DFT results

Crystal	Space group	Functional	Remark	ΔEf [eV/atom]
AlInCu2OSe3	P1, no. 1	DFT (r2SCAN)	-	-0.82
Y-Au-Li compound Y4Au3Li	P4/mmm, no. 123	vdW-DF3-opt1	-	-0.67
WAg2Ni	Pmmm	DFT (r2SCAN)	-	0.67
Sc3HfSn2C2 (scandium hafnium tin carbide)	P3m1, no. 156	hybrid DFT (HSE06)	doubtful: it includes the strain energy of another functional's geometry	-0.84
Mg-Hf-Cu compound MgHfCu4	F-43m, no. 216	SCAN	-	-0.20
Ca-Au compound CaAu5	F-43m, no. 216	r2SCAN-L	-	-0.42
GeSiCSn	R3m, no. 160	TM	-	0.31
HgCa2SSe2	Cmc21, no. 36	PET-MAD-S 1.6 (machine-learned potential)	-	-1.50
Mn-Ir compound MnIr	Cmmm, no. 65	optB86b-vdW	not the ground state; doubtful: it includes the strain energy of another functional's geometry	-0.13
Ga3SbTe2	P-3m1, no. 164	DFT (LDA)	-	-0.14
TiTe (titanium telluride)	Pnma, no. 62	SevenNet-l3i5 (machine-learned potential)	-	-0.69
Ag-Cu-Al compound AgCu2Al	I4/mmm, no. 139	DFT (r2SCAN)	-	-0.07
Hf-Zr-Pd compound HfZrPd4	F-43m, no. 216	DFT (r2SCAN)	-	-0.49
HfSi2C3	P3m1	hybrid DFT (HSE06)	-	-0.09
BaRhCoAs2 (barium rhodium cobalt arsenide)	I-4m2, no. 119	DFT (LDA)	doubtful: it includes the strain energy of another functional's geometry	-0.71
Ga3Al2Bi4Sb (gallium aluminum bismuth antimonide)	P1, no. 1	hybrid DFT (HSE06)	-	-0.08
Hg3CdSe3Te	Cm, no. 8	DFT (r2SCAN)	-	-0.33
Mn2CoSn3	Cmmm	DFT (PBEsol)	-	-0.06
La4RuZn	Cmmm	hybrid DFT (HSE06)	doubtful: it includes the strain energy of another functional's geometry	-0.13
LuHTeSe	Pm, no. 6	DFT (r2SCAN)	doubtful: it includes the strain energy of another functional's geometry	-1.07
ScAgS2 (scandium silver sulfide)	P3m1, no. 156	DFT (PBEsol)	-	-1.26
NaAuF2	P21/m	optB86b-vdW	doubtful: it includes the strain energy of another functional's geometry	-1.66
Ba2ZrTiN4	P4mm	DFT (PBEsol)	-	-1.41
Ti2Sn3C5 (titanium tin carbide)	P3m1, no. 156	DFT (LDA)	doubtful: it includes the strain energy of another functional's geometry	0.41